binary-encounter-Bethe (BEB) theory on G0W0 levels//ωB97X-D3(BJ) run on gaseous GaEt2, name: diethylgallium (remark: not checked against measurements) finished: Maxwellian-averaged ionization rate coefficient at an electron temperature of 2 eV = 8.6e-16 m³/s, Maxwellian-averaged ionization rate coefficient at an electron temperature of 3 eV = 5e-15 m³/s, Maxwellian-averaged ionization rate coefficient at an electron temperature of 5 eV = 2.6e-14 m³/s, Maxwellian-averaged ionization rate coefficient at an electron temperature of 10 eV = 1.2e-13 m³/s
binary-encounter-Bethe (BEB) theory on G0W0 levels//ωB97X-D3(BJ) run on gaseous PCl2(NEt2), name: dichloro(diethylamino)phosphine (remark: not checked against measurements) finished: Maxwellian-averaged ionization rate coefficient at an electron temperature of 2 eV = 5.5e-16 m³/s, Maxwellian-averaged ionization rate coefficient at an electron temperature of 3 eV = 4.7e-15 m³/s, Maxwellian-averaged ionization rate coefficient at an electron temperature of 5 eV = 3.2e-14 m³/s, Maxwellian-averaged ionization rate coefficient at an electron temperature of 10 eV = 1.7e-13 m³/s
binary-encounter-Bethe (BEB) theory on G0W0 levels//ωB97X-D3(BJ) run on gaseous PH3, name: phosphine (remark: not checked against measurements) finished: Maxwellian-averaged ionization rate coefficient at an electron temperature of 2 eV = 1.4e-16 m³/s, Maxwellian-averaged ionization rate coefficient at an electron temperature of 3 eV = 1.2e-15 m³/s, Maxwellian-averaged ionization rate coefficient at an electron temperature of 5 eV = 7.9e-15 m³/s, Maxwellian-averaged ionization rate coefficient at an electron temperature of 10 eV = 4e-14 m³/s
binary-encounter-Bethe (BEB) theory on G0W0 levels//ωB97X-D3(BJ) run on gaseous Zn(SMe), name: (methanethiolato)zinc (remark: not checked against measurements) finished: Maxwellian-averaged ionization rate coefficient at an electron temperature of 2 eV = 7.6e-16 m³/s, Maxwellian-averaged ionization rate coefficient at an electron temperature of 3 eV = 4.5e-15 m³/s, Maxwellian-averaged ionization rate coefficient at an electron temperature of 5 eV = 2.2e-14 m³/s, Maxwellian-averaged ionization rate coefficient at an electron temperature of 10 eV = 9.3e-14 m³/s